With r²SCAN, we obtain for ordered HfPdCuIn$_{0.5}$Ga$_{0.5}$ [P$\bar{4}$m2, No. 115] an electronic DOS at the Fermi energy of 0.34 per eV per atom.

With r²SCAN, we obtain for Hf2TiNbN [P4/mmm] an electronic DOS at the Fermi energy of 0.57 per eV per atom.

Calculations on HfTaMo$_{2}$ [P4/mmm, No. 123] with r²SCAN yield an electronic DOS at the Fermi energy of 1.23 per eV per atom.

Calculations on La$_{5}$N$_{4}$F [Immm, No. 71] with r²SCAN yield an electronic DOS at the Fermi energy of 0.25 per eV per atom.

With r²SCAN, we obtain for Co3AuSi6 [R-3m] an electronic DOS at the Fermi energy of 0.39 per eV per atom.

With r²SCAN, we obtain for W$_{5}$Mo$_{7}$ [P2/m, No. 10] an electronic DOS at the Fermi energy of 0.51 per eV per atom.

With r²SCAN, we obtain for NbRuIrPt [Pmmm, No. 47] an electronic DOS at the Fermi energy of 0.38 per eV per atom.

With r²SCAN, we obtain for Ti$_{6}$FeRu$_{5}$ [Immm, No. 71] an electronic DOS at the Fermi energy of 0.22 per eV per atom.

With r²SCAN, we obtain for Pt$_{9}$CuAl$_{2}$ [P4/mmm, No. 123] an electronic DOS at the Fermi energy of 0.87 per eV per atom.

With r²SCAN, we obtain for LaMgAg4Zn2 [R-3m] an electronic DOS at the Fermi energy of 0.56 per eV per atom.

Calculations on Ra$_{3}$Mg$_{2}$As$_{4}$ [C2/m, No. 12] with r²SCAN+rVV10 yield an electronic DOS at the Fermi energy of 0.044 per eV per atom.

Calculations on Ca2Ir3As4 [Fmmm] with r²SCAN yield an electronic DOS at the Fermi energy of 0.54 per eV per atom.